{"compound": "MgAl2O4 in non-crystalline form", "system": "reaction Al-O + HF → Al-F + H-O of one molecule with one Al-O bond, after reaction, 1.74 Å bond chosen as representative, attacked AlO_4 site, leaving O bound to 2 Al and 1 Mg at 94° and 122° to the reacting bond", "method": "r2SCAN+rVV10", "remark": "a learned potential made the glass; other bonds change too; the molecule falls apart with no barrier; the attacked bond doesn't fully break", "d(Al–O) between the attacked and leaving atoms [Å]": 1.79, "Al–F_mol distance at the attacked Al [Å]": 1.98, "F–H distance (F from the molecule, H the transferred atom) [Å]": 2.41, "distance between the leaving O and the transferred H [Å]": 0.97}
{"compound": "amorphous LaAlO3", "system": "reaction Al-O + NH3 → Al-NH2 + H-O of one molecule with one Al-O bond, at one 1.78 Å bond picked for a low transition state and for a low product, with the attacked Al bonded to 4 O, and the leaving O to 3 Al and 1 La at angles of 91°, 92° and 175° to the bond, with the molecule beside it, before it reacts", "method": "r2SCAN+rVV10", "remark": "a learned potential made the glass", "d(Al–O) between the attacked and leaving atoms [Å]": 1.88, "Al–N_mol distance at the attacked Al [Å]": 2.02, "N–H distance (N from the molecule, H the transferred atom) [Å]": 1.03, "distance between the leaving O and the transferred H [Å]": 2.17}
{"compound": "Al3O3N in non-crystalline form", "system": "reaction Al-O + HBr → Al-Br + H-O of one molecule with one Al-O bond, at one 1.95 Å bond picked for a low transition state, with the attacked Al bonded to 4 O and 1 N, and the leaving O to 3 Al at angles of 109° and 138° to the bond, in the product", "method": "r2SCAN+rVV10", "remark": "a learned potential made the glass; other bonds change too; the molecule falls apart with no barrier", "d(Al–O) between the attacked and leaving atoms [Å]": 2.91, "Al–Br_mol distance at the attacked Al [Å]": 2.59, "Br–H distance (Br from the molecule, H the transferred atom) [Å]": 2.10, "distance between the leaving O and the transferred H [Å]": 0.98}